formula & symmetry & functional & remark & result \\
\hline
monoclinic SrLaSn4 & P2/m & PBEsol & - & volume per atom 30.4 Å^3/atom \\
monoclinic K2PdCu2Cl8 & C2/m & r²SCAN & without LO-TO splitting & top zone-centre optical mode 357 cm^-1 \\